CaF2 (Fm-3m), La on Ca's site, charge +1, atom: Ca with 8 F at 2.31 to 2.40 Å, 3.9 Å from the defect by HSE06 ΔSCF on r2SCAN geometries (remark: such values missed their lab check, which had only other elements) -> core-level Ca 2p binding-energy shift (relative to the perfect crystal) 0.53 eV